DFT results

Si(100)-(2×1), with one OH and one H on each dimer, and every OH on the same side of the row, surface Si atom (bonded to H and 2 Si, and to F of the adsorbate; 1.5 Å below the adsorbate-free surface's top heavy atom) beside reacted SF6 (split into F4S (with no bond to the surface) and 2 × F (on Si)), coverage 0.85 per nm² | r2SCAN ΔSCF on r2SCAN+rVV10 geometries (remark: its lab check passed, but had no case like this; other products may be lower) | Si 2p3/2 XPS binding energy referred to the vacuum level of the surface before adsorption and calibrated to a single measured peak: 104.97 eV | Si 2p3/2 CLS relative to the substrate component: 1.40 eV | Si 2p3/2 core-level shift excluding final-state screening, relative to the same line of the substrate: 0.74 eV | ΔBE_final(Si 2p3/2) vs. substrate peak: 0.66 eV